When AsMo2P [Pmn2_1] is calculated with PBEsol, the density of electronic states g(E) within roughly 0.2 eV on either side of the Fermi level is 0.531 states/eV per atom, the Voigt–Reuss–Hill shear modulus is 107.1 GPa, the Young's modulus (Voigt–Reuss–Hill average) is 273.6 GPa, the νH is 0.277, the polycrystalline longitudinal sound velocity is 6.494 km/s and the speed of sound (shear waves, polycrystal) is 3.607 km/s.